[HSE06] near-interface Si dangling bond with Si-Ge, Si-O and Si-Si back bonds in the stack of SiO2 on Si0.5Ge0.5(001) biaxially strained to match Si, 0.7 Å into the Si0.5Ge0.5 from interface 2, total charge 0, reaction: Si-H + HF → Si-F + H2 (remark: one path at one site in one model; the products have a lower arrangement; not checked against measurements): final-state energy relative to the isolated neutral passivated site and gas-phase HF = -0.11 eV
[optB88-vdW//rev-vdW-DF2] TaHCp2(NH) adsorbed on N-terminated ε-TaN(10-11) (remark: the same calculation in rev-vdW-DF2 missed its lab check): reaction energy to form it from solid tantalum and gaseous CH4, NH3 and H2 = 6.02 eV